{"formula": "Ge2MgO4Zn", "sg": "P3m1, #156", "case": "lattice parameters set to MgCd2ZnO4 values", "xc": "PBEsol", "⟨d_NN⟩ [Å]": 2.051, "mean distance d_avg of the 4 nearest atoms from the Ge site [Å]": 2.195}
{"formula": "TiCu", "sg": "P4/nmm", "case": "-4.5% biaxial strain in the (001) plane, other dimensions held", "xc": "LDA", "⟨d_NN⟩ [Å]": 2.456, "shortest Cu nearest-neighbour distance [Å]": 2.407, "first-shell Cu bond distance (max.) [Å]": 2.687}
{"formula": "cadmium pyroarsenate", "sg": "C2/m, #12", "case": "lattice parameters set to Zn2As2O7 values", "xc": "PBEsol", "⟨d_NN⟩ [Å]": 1.751, "mean distance d_avg of the 6 nearest atoms from the Cd site [Å]": 2.176}
{"formula": "AsBrCa2", "sg": "P3m1, #156", "case": "lattice parameters set to Cd2AsBr values", "xc": "PBEsol", "⟨d_NN⟩ [Å]": 2.647, "mean radius of the first coordination shell around the calcium site [Å]": 2.696}
{"formula": "Ta6GaPb", "sg": "Pm-3", "case": "on the lattice of V6GaPb", "xc": "PBE", "⟨d_NN⟩ [Å]": 2.497, "mean radius of the first coordination shell around the tantalum site [Å]": 2.413}
{"formula": "CHfNNb", "sg": "P4/mmm, #123", "case": "lattice parameters set to TiNbCN values", "xc": "PBEsol", "⟨d_NN⟩ [Å]": 2.168, "mean distance d_avg of the 6 nearest atoms from the Hf site [Å]": 2.168}
{"formula": "LaNi3", "sg": "R-3m, #166", "case": "uniaxial ε_[1-100] = +2%, ε_⊥ = 0", "xc": "PBEsol", "⟨d_NN⟩ [Å]": 2.560, "shortest Ni nearest-neighbour distance [Å]": 2.437, "first-shell Ni bond distance (max.) [Å]": 2.579}
{"formula": "RuCoNiGe6", "sg": "Imm2", "case": "on the lattice of RuCoNiSi6", "xc": "PBEsol", "⟨d_NN⟩ [Å]": 2.324, "mean radius of the first coordination shell around the germanium site [Å]": 2.558}